Calculations on YNbSe4 (C2/c) with PBEsol yield a formation energy per atom of -1.1 eV per atom.
With r2SCAN, we obtain for Cs2SrCl4 (I4/mmm) a formation energy per atom of -2.5 eV per atom.
With SevenNet-l3i5 (machine-learned potential), we obtain for LiZrNO (Pmmn) a formation energy per atom of -2.1 eV per atom.
With rev-vdW-DF2, we obtain for PtAl4Sn (P4/mmm) a formation energy per atom of -0.4 eV per atom.